Task: estimate the HSE result for an interstitial Ti atom in germanium (remark: an unsure finite-size correction; a lower state may be missing; spin-orbit coupling matters here, and is left out; less sure for a partly filled d or f shell; a charge may not be stable; this method missed its lab check).
Answer: transition level above valence band (+2/+1) 0.14 eV and transition level below conduction band (+2/+1) 0.62 eV

Q: What does HSE06-D3(BJ)//r2SCAN+rVV10 give for the reaction O-H* + SiH4 → O-SiH3* + H2 (first ligand exchange) on hydroxylated α-cristobalite SiO₂(101) with 4.9 single silanols per nm² (1.63 nm² surface cell) (remark: not checked against measurements)?
A: The adsorption energy before reaction (negative if bound) is -0.27 eV, the reaction energy (from the separated reactants to the separated products) is -0.85 eV, the reaction energy (from the separated reactants to the adsorbed products, before desorption) is -0.93 eV and the desorption energy of the gaseous product is 0.08 eV.

Q: What does CCSD(T)//ωB97X-D3(BJ) give for the gas-phase dissociative ionization e⁻ + ZnH(OiPr) → Zn(OiPr) + H⁺ + 2 e⁻ (remark: not checked against measurements)?
A: The thermochemical threshold energy at 0 K is 17.06 eV.

Q: What does r2SCAN with HSE06 band edges give for a Mn-on-Ge substitution in tetragonal ordered Ge₀.₂₅Si₀.₇₅ [P4̄m2] (ordered alloy) (remark: this method missed its lab check)?
A: The highest stable charge is 1 e and the lowest stable charge is -1 e.